Simulation summary

VZnGa (P63/mmc), at 6 GPa
functional: PBEsol
lattice parameter a: 4.136 Å
length of lattice vector c: 5.380 Å
ρ: 7.753 g/cm³
mean nearest-neighbour distance: 2.489 Å
shortest center-to-vertex distance in the Zn coordination polyhedron: 2.388 Å
first-shell Zn bond distance (max.): 2.741 Å

ScICl (P1)
functional: r2SCAN+D3(BJ)
lattice parameter a: 7.483 Å
unit-cell parameter b: 7.592 Å
length of lattice vector c: 7.841 Å
ρ: 3.921 g/cm³
mean nearest-neighbour distance: 2.686 Å
shortest center-to-vertex distance in the Cl coordination polyhedron: 2.545 Å

nickelphosphide (Ni3P), -2.4% uniaxial strain along [001]
functional: r2SCAN
lattice parameter a: 8.954 Å
length of lattice vector c: 4.221 Å
ρ: 8.128 g/cm³
mean nearest-neighbour distance: 2.205 Å
shortest center-to-vertex distance in the Ni coordination polyhedron: 2.192 Å
first-shell Ni bond distance (max.): 2.932 Å
experiment: unstrained Ni3P (I-4): density = 7.66 g/cm³ (X-ray); unstrained Ni3P (Ni3P type, I-4): a = 8.955 Å (298 K, powder XRD)

Mg2Si (Pnma)
functional: r2SCAN
lattice parameter a: 6.995 Å
unit-cell parameter b: 4.182 Å
length of lattice vector c: 7.980 Å
ρ: 2.182 g/cm³
mean nearest-neighbour distance: 2.681 Å
shortest center-to-vertex distance in the Si coordination polyhedron: 2.630 Å
experiment: Mg2Si (Fm-3m): density = 1.9 g/cm³

Rb2SrCaAsP (Pm), +3% uniaxial strain along [100]
functional: HSE06
lattice parameter a: 8.127 Å
unit-cell parameter b: 5.216 Å
length of lattice vector c: 10.43 Å
ρ: 3.039 g/cm³
mean nearest-neighbour distance: 3.166 Å
shortest center-to-vertex distance in the As coordination polyhedron: 3.053 Å

HfPdCu (I4mm), -0.5% biaxial strain in the (110) plane
functional: r2SCAN
lattice parameter a: 3.375 Å
length of lattice vector c: 8.318 Å
ρ: 12.21 g/cm³
mean nearest-neighbour distance: 2.749 Å
shortest center-to-vertex distance in the Hf coordination polyhedron: 2.753 Å
first-shell Hf bond distance (max.): 2.772 Å

Ti6CoS2 (P-62m)
functional: r2SCAN
lattice parameter a: 6.730 Å
length of lattice vector c: 3.302 Å
ρ: 5.260 g/cm³
mean nearest-neighbour distance: 2.492 Å

Ti5VAlC3 (R3m), +1% uniaxial strain along [0001]
functional: PBEsol
lattice parameter a: 2.999 Å
length of lattice vector c: 48.90 Å
ρ: 4.620 g/cm³
mean nearest-neighbour distance: 2.237 Å
shortest center-to-vertex distance in the Ti coordination polyhedron: 2.047 Å
first-shell Ti bond distance (max.): 2.168 Å

V2Pt2Se5Te3 (P3m1), spins ferromagnetic
functional: rev-vdW-DF2
lattice parameter a: 3.744 Å
length of lattice vector c: 22.34 Å
ρ: 7.776 g/cm³
mean nearest-neighbour distance: 2.578 Å

Mn2CoSi3 (Cmmm), +3% uniaxial strain along [100]
functional: r2SCAN
lattice parameter a: 5.082 Å
unit-cell parameter b: 8.203 Å
length of lattice vector c: 3.922 Å
ρ: 5.142 g/cm³
mean nearest-neighbour distance: 2.412 Å
shortest center-to-vertex distance in the Co coordination polyhedron: 2.411 Å

In7AlSb8 (Pmm2), -3% uniaxial strain along [001]
functional: r2SCAN
remark: doubtful: the cells may differ in a second way, such as a distortion that only some of them made, so their differences needn't come from the stated change
lattice parameter a: 5.943 Å
unit-cell parameter b: 5.942 Å
ρ: 6.794 g/cm³
mean nearest-neighbour distance: 2.949 Å
shortest center-to-vertex distance in the In coordination polyhedron: 2.998 Å
first-shell In bond distance (max.): 3.949 Å

Ba2Sr2Se3Te (Pmmm), +1% biaxial strain in the (001) plane
functional: HSE06
lattice parameter a: 4.706 Å
unit-cell parameter b: 6.617 Å
length of lattice vector c: 9.279 Å
ρ: 4.681 g/cm³
mean nearest-neighbour distance: 3.264 Å
shortest center-to-vertex distance in the Ba coordination polyhedron: 3.221 Å